{"formula": "sapphire (Al2O3)", "case": "manganese substituting for aluminum, charge +1, spin 3/2, about C3 symmetry, nucleus: O with 3 Al at 1.88 to 2.02 Å and 1 Mn at 1.92 Å, 1.92 Å from the atom with the most spin, mean of 3 alike", "xc": "HSE06 hybrid DFT", "remark": "the sign means little, as η is near 1", "¹⁷O quadrupolar coupling constant C_Q [MHz]": -3.44, "nuclear quadrupole coupling asymmetry η": 0.92}
{"formula": "monoclinic HfO2", "case": "pair made of interstitial hydrogen and tungsten substituting for hafnium, charge -1, spin 1, about C1 symmetry, nucleus: O with 2 Hf at 2.04 to 2.06 Å and 1 W at 2.18 Å, 2.18 Å from the atom with the most spin", "xc": "HSE06 hybrid DFT", "remark": "the sign means little, as η is near 1", "¹⁷O quadrupolar coupling constant C_Q [MHz]": 1.73, "nuclear quadrupole coupling asymmetry η": 0.99}
{"formula": "monoclinic ZrO2", "case": "pair made of yttrium substituting for zirconium and magnesium substituting for zirconium, charge 0, spin 1/2, about C1 symmetry, nucleus: O with 1 O at 1.32 Å, 1 Mg at 2.30 Å and 1 Zr at 2.32 Å, with the most spin", "xc": "HSE06 hybrid DFT", "remark": "the sign means little, as η is near 1", "¹⁷O quadrupolar coupling constant C_Q [MHz]": 15.3, "nuclear quadrupole coupling asymmetry η": 0.93}
{"formula": "β-Ga2O3", "sg": "C2/m", "case": "Fe on Ga's site next to Zn on Ga's site, charge 0, spin 2, on the Ga site with 4 O at a mean 1.84 Å and the Ga site with 6 O at a mean 2.00 Å, about C1 symmetry, nucleus: O with 3 Ga at 1.86 to 2.06 Å and 1 Fe at 2.13 Å, 2.13 Å from the atom with the most spin", "xc": "r2SCAN on HSE06 geometries", "¹⁷O quadrupolar coupling constant C_Q [MHz]": -2.11, "N↑ − N↓ in the atom's Voronoi cell [electrons]": 0.068}
{"formula": "rutile TiO2", "sg": "P42/mnm", "case": "Ru on Ti's site, charge +2, spin 1, about C2 symmetry, nucleus: O with 1 Ru at 1.93 Å and 2 Ti at 1.98 to 2.03 Å, 1.93 Å from the atom with the most spin, mean of 2 alike", "xc": "r2SCAN on HSE06 geometries", "¹⁷O quadrupolar coupling constant C_Q [MHz]": -3.60, "N↑ − N↓ in the atom's Voronoi cell [electrons]": 0.153}
{"formula": "MgO", "sg": "Fm-3m", "case": "Ga on Mg's site next to Ti on Mg's site, charge -1, spin 1, about C2v symmetry, nucleus: O with 5 Mg at 2.08 to 2.12 Å and 1 Ti at 2.28 Å, 2.28 Å from the atom with the most spin, mean of 2 alike", "xc": "r2SCAN on HSE06 geometries", "¹⁷O quadrupolar coupling constant C_Q [MHz]": -0.47, "N↑ − N↓ in the atom's Voronoi cell [electrons]": 0.020}
{"formula": "ZrSiO4", "sg": "No. 141", "case": "phosphorus substituting for silicon, charge -2, spin 1/2, about C1 symmetry, nucleus: O with 1 Si at 1.67 Å and 2 Zr at 2.12 to 2.14 Å, 2.72 Å from the atom with the most spin", "xc": "r2SCAN on HSE06 geometries", "remark": "this charge is never the stable one", "¹⁷O quadrupolar coupling constant C_Q [MHz]": -2.23, "N↑ − N↓ in the atom's Voronoi cell [electrons]": 0.011}
{"formula": "rutile GeO2", "sg": "P42/mnm", "case": "Rh on Ge's site, charge +1, spin 1, about D2h symmetry, nucleus: O with 2 Ge at 1.90 to 1.91 Å and 1 Rh at 1.92 Å, 1.92 Å from the atom with the most spin, mean of 2 alike", "xc": "r2SCAN on HSE06 geometries", "¹⁷O quadrupolar coupling constant C_Q [MHz]": 6.91, "N↑ − N↓ in the atom's Voronoi cell [electrons]": 0.115}